First-principles data

amorphous In-Ga-Zn oxide (In:Ga:Zn = 3:1:2), O atom (bonded to 1 In and 2 Ga; 2.73 Å from the defect) at interstitial H (charge -1; as H on metal; nearest metals In at 1.7 Å, Ga at 1.9 Å, Zn at 2.9 Å, Ga at 3.0 Å and Ga at 3.2 Å) / r²SCAN (remark: such values missed their lab check; a learned potential made the glass; usually not the lowest form at this charge) / quadrupole coupling C_Q of ¹⁷O 6.34 MHz / field-gradient asymmetry η 0.39
amorphous InGaZnO4, O atom (bonded to 2 In, 1 Ga and 1 Zn; 3.14 Å from the defect) at an O vacancy (charge 0; the missing O was bonded to 1 In and 2 Ga; nearest metals Ga at 1.6 Å, Ga at 1.8 Å, In at 2.3 Å, Zn at 2.9 Å and Zn at 3.0 Å) / r²SCAN (remark: such values missed their lab check; a learned potential made the glass) / quadrupole coupling C_Q of ¹⁷O -1.23 MHz / field-gradient asymmetry η 0.43
amorphous In-Ga-Zn oxide (In:Ga:Zn = 1:3:2), O atom (bonded to 1 In, 1 Ga and 1 Zn at 1.87 to 2.12 Å), defect-free, quenched sample 1 / LAK on r²SCAN geometries (remark: such values missed their lab check; a learned potential made the glass) / quadrupole coupling C_Q of ¹⁷O 4.11 MHz
amorphous InGaZnO_x (In/Ga/Zn molar ratio 4/2/3), O atom (bonded to 1 In, 1 Ga and 1 Zn; 3.19 Å from the defect) at an O vacancy holding one H (charge -1; as H on metal; the missing O was bonded to 3 In; nearest metals In at 1.7 Å, In at 2.1 Å, In at 2.3 Å, Ga at 3.0 Å and Zn at 3.1 Å) / HSE06 on r²SCAN geometries (remark: such values missed their lab check; a learned potential made the glass; it may ionize in a larger cell; metals trap two of the electrons, and in HSE06 such forms are almost never as stable as charge +1; the sign means little, as η is near 1) / quadrupole coupling C_Q of ¹⁷O 4.83 MHz
amorphous In-Ga-O with In:Ga = 1:1, O atom (bonded to 3 In; 3.92 Å from the defect) at interstitial H (charge -1; as H on metal; nearest metals In at 1.8 Å, Ga at 2.3 Å, Ga at 2.9 Å, In at 3.0 Å and Ga at 3.2 Å) / r²SCAN (remark: such values missed their lab check; a learned potential made the glass; usually not the lowest form at this charge) / quadrupole coupling C_Q of ¹⁷O 5.87 MHz / field-gradient asymmetry η 0.65
amorphous InGaZnO_x (In/Ga/Zn molar ratio 2/2/1), O atom (bonded to 2 In and 1 Ga; 3.38 Å from the defect) at interstitial H (charge -1; as H on metal; nearest metals In at 1.8 Å, Ga at 2.7 Å, In at 2.9 Å, Ga at 3.3 Å and Ga at 3.7 Å) / LAK on r²SCAN geometries (remark: such values missed their lab check; a learned potential made the glass; usually not the lowest form at this charge; includes a lasting rearrangement of the glass) / quadrupole coupling C_Q of ¹⁷O 5.99 MHz
In₂O₃ in the amorphous state, O atom (bonded to 4 In; 3.35 Å from the defect) at interstitial H (charge -1; as H on metal; nearest metals In at 1.8 Å, In at 1.9 Å, In at 3.2 Å, In at 3.3 Å and In at 3.4 Å) / LAK on r²SCAN geometries (remark: such values missed their lab check; a learned potential made the glass; usually not the lowest form at this charge; includes a lasting rearrangement of the glass) / quadrupole coupling C_Q of ¹⁷O -4.04 MHz
amorphous In-Zn-O with In:Zn = 1:3, O atom (bonded to 1 In and 3 Zn; 2.91 Å from the defect) at interstitial H (charge -1; as H on metal; nearest metals Zn at 1.7 Å, Zn at 1.7 Å, Zn at 2.6 Å, Zn at 2.6 Å and Zn at 2.7 Å) / r²SCAN (remark: such values missed their lab check; a learned potential made the glass; usually not the lowest form at this charge) / quadrupole coupling C_Q of ¹⁷O -2.92 MHz / field-gradient asymmetry η 0.25